DFT results

With r2SCAN+U, we obtain for magnesium iron oxide (Mg₄FeO₅) [No. 12] a total magnetic moment per atom of 0.00 μB/atom.
Calculations on cesium metazirconate (Cs₂ZrO₃) [No. 63] with r2SCAN meta-GGA yield a total magnetic moment per atom of 0.00 μB/atom.
With HSE06 hybrid DFT, we obtain for Cd1 Cu2 S2 Se2 Sn1 [No. 5] a total magnetic moment per atom of 0.00 μB/atom.
Calculations on Zr2Ti3Os [R-3m] with r2SCAN meta-GGA yield a total magnetic moment per atom of 0.00 μB/atom.
With r2SCAN+rVV10, we obtain for chromium tin sulfide (CrSnS₃) [No. 148] (remark: the magnetic order is undecided) a total magnetic moment per atom of 0.00 μB/atom.
With r2SCAN meta-GGA, we obtain for Pt7B3 [P63mc] a total magnetic moment per atom of 0.00 μB/atom.
Calculations on the Nd-Ir compound Nd₂Ir [No. 62] with r2SCAN meta-GGA (remark: 4f moments left out) yield a total magnetic moment per atom of 0.00 μB/atom.
With r2SCAN meta-GGA, we obtain for the Ca-Zr-Ir compound CaZr₂Ir₂ [No. 127] a total magnetic moment per atom of 0.00 μB/atom.
Calculations on Ag2 S2 Sn1 Te1 [No. 44] with r2SCAN+rVV10 yield a total magnetic moment per atom of 0.00 μB/atom.
With r2SCAN meta-GGA, we obtain for iron aluminum silicide (Fe₄AlSi₃) [No. 146] a total magnetic moment per atom of 0.68 μB/atom.
Calculations on LiSiB [F-43m] with HSE06 hybrid DFT yield a total magnetic moment per atom of 0.00 μB/atom.
With r2SCAN+rVV10, we obtain for CuIn2Se4 [I-4] a total magnetic moment per atom of 0.00 μB/atom.
Calculations on Al1 Cu1 S1 Se1 [No. 24] with r2SCANh yield a total magnetic moment per atom of 0.00 μB/atom.
With r2SCAN meta-GGA, we obtain for zirconium molybdenum oxide (ZrMoO₄) [No. 2] a total magnetic moment per atom of 0.00 μB/atom.
Calculations on the Y-Pd-Au compound YPdAu [No. 63] with r2SCAN meta-GGA yield a total magnetic moment per atom of 0.00 μB/atom.
Calculations on calcium copper titanium oxide (CaCu₃Ti₄O₁₂) [No. 204] with r2SCAN meta-GGA yield a total magnetic moment per atom of 0.00 μB/atom.
Calculations on CaFe2O4 [Pnma] with r2SCAN+U+rVV10 yield a total magnetic moment per atom of 0.00 μB/atom.
Calculations on Ti6PtZn [Pm-3] with r2SCAN meta-GGA yield a total magnetic moment per atom of 0.00 μB/atom.
Calculations on NiPdTe [P4/nmm] with r2SCAN meta-GGA yield a total magnetic moment per atom of 0.00 μB/atom.
Calculations on the Sr-Cu-Zn compound SrCu₂Zn₃ [No. 191] with r2SCAN meta-GGA yield a total magnetic moment per atom of 0.00 μB/atom.
With r2SCAN+rVV10, we obtain for MgSeO3 [Pnma] a total magnetic moment per atom of 0.00 μB/atom.
Calculations on cubic GeTe [Fm-3m] with rev-vdW-DF2 yield a total magnetic moment per atom of 0.00 μB/atom.
Calculations on sodium indium bromide (NaInBr₄) [No. 19] with r2SCAN+rVV10 yield a total magnetic moment per atom of 0.00 μB/atom.
With r2SCAN meta-GGA, we obtain for Ba2NdNbO6 [C2/m] (remark: 4f moments left out) a total magnetic moment per atom of 0.00 μB/atom.